[PET-MAD-S 1.6 (machine-learned potential)] PdAu (space group R-3m), -0.5% biaxial strain in the (0001) plane: volume = 16.2 Å³ per atom
[DFT (r2SCAN)] C1 Ge5 Si5 Sn1 (space group Pm, no. 6), [100] axis strained uniaxially by +2%: volume = 20.6 Å³ per atom